ordered In0.5Ga0.5S0.25Se0.75 [P3m1, no. 156] was studied in vdW-DF, where its electron effective mass equals 0.12 m0.